Calculated properties

According to r2SCAN+rVV10, monoclinic silver titanium vanadium telluride Ag2TiV2Te6 (C2/m, no. 12) has a principal component of the electric field gradient at the vanadium site of -2.07 ×10²¹ V/m², a quadrupole asymmetry parameter for vanadium of 0.47, a magnitude of CQ(V) of 2.60 MHz and a max. NQR freq. (V) of 0.545 MHz.
According to DFT (r2SCAN), tetragonal Mg-Rh-In compound Mg2RhIn (I-4m2, no. 119) has a principal component of the electric field gradient at the rhodium site of -2.35 ×10²¹ V/m², a quadrupole asymmetry parameter for rhodium of 0.00, a principal component of the electric field gradient at the indium site of -6.19 ×10²¹ V/m², a quadrupole asymmetry parameter for indium of 0.00, a magnitude of CQ(In) of 116 MHz and a max. NQR freq. (In) of 19.3 MHz.
At the r2SCAN+rVV10 level, monoclinic TlBaPSe4 (P21/m, no. 11) shows a principal component of the electric field gradient at the phosphorus site of 1.13 ×10²¹ V/m² and a quadrupole asymmetry parameter for phosphorus of 0.49.
According to DFT (r2SCAN), orthorhombic vanadium gallium arsenide V12GaAs3 (Pmmm, no. 47) has a principal component of the electric field gradient at the gallium site of 0.64 ×10²¹ V/m², a quadrupole asymmetry parameter for gallium of 0.63, a magnitude of CQ(Ga) of 2.65 MHz and a max. NQR freq. (Ga) of 1.41 MHz.
According to DFT (r2SCAN), tetragonal Fe-Co compound FeCo2 (P4/mmm, no. 123) has a principal component of the electric field gradient at the iron site of 0.35 ×10²¹ V/m² and a quadrupole asymmetry parameter for iron of 0.00.
At the r2SCAN+rVV10 level, monoclinic cesium mercury cadmium selenide Cs2HgCd2Se4 (C2/m, no. 12) shows a principal component of the electric field gradient at the cesium site of 4.74 ×10²¹ V/m², a quadrupole asymmetry parameter for cesium of 0.65, a magnitude of CQ(Cs) of 0.393 MHz, a max. NQR freq. (Cs) of 0.080 MHz, a principal component of the electric field gradient at the cadmium site of 5.72 ×10²¹ V/m² and a quadrupole asymmetry parameter for cadmium of 0.86.
At the DFT (r2SCAN) level, hexagonal uranium cobalt germanide U2Co3Ge (P63/mmc, no. 194) shows a principal component of the electric field gradient at the cobalt site of -2.61 ×10²¹ V/m², a quadrupole asymmetry parameter for cobalt of 0.44, a magnitude of CQ(Co) of 26.5 MHz, a max. NQR freq. (Co) of 5.57 MHz, a principal component of the electric field gradient at the germanium site of -1.62 ×10²¹ V/m² and a quadrupole asymmetry parameter for germanium of 0.00.
According to DFT (r2SCAN), monoclinic scandium chromium aluminum carbide Sc2Cr4Al3C3 (C2/c, no. 15) has a principal component of the electric field gradient at the scandium site of -1.12 ×10²¹ V/m², a quadrupole asymmetry parameter for scandium of 0.57, a magnitude of CQ(Sc) of 5.96 MHz and a max. NQR freq. (Sc) of 1.23 MHz.
According to r2SCAN+rVV10, orthorhombic RhOF (Pmmn, no. 59) has a principal component of the electric field gradient at the fluorine site of -13.5 ×10²¹ V/m² and a quadrupole asymmetry parameter for fluorine of 0.49.
According to r2SCAN+rVV10, rhombohedral Y8PtTe4Se3 (R-3m, no. 166) has a principal component of the electric field gradient at the selenium site of 3.29 ×10²¹ V/m² and a quadrupole asymmetry parameter for selenium of 0.55.
At the DFT (r2SCAN) level, hexagonal Ca-Pd-Ga compound Ca2PdGa3 (P63/mmc, no. 194) shows a principal component of the electric field gradient at the calcium site of 1.12 ×10²¹ V/m², a quadrupole asymmetry parameter for calcium of 0.00, a magnitude of CQ(Ca) of 1.11 MHz, a max. NQR freq. (Ca) of 0.237 MHz, a principal component of the electric field gradient at the palladium site of -1.29 ×10²¹ V/m² and a quadrupole asymmetry parameter for palladium of 0.00.
At the r2SCAN+rVV10 level, monoclinic C10H10Cl2Cr2N2O6 (P21/c, no. 14) shows a principal component of the electric field gradient at the nitrogen site of 1.65 ×10²¹ V/m², a quadrupole asymmetry parameter for nitrogen of 0.15, a magnitude of CQ(N) of 0.815 MHz, a max. NQR freq. (N) of 0.642 MHz, a principal component of the electric field gradient at the chromium site of 7.33 ×10²¹ V/m² and a quadrupole asymmetry parameter for chromium of 0.04.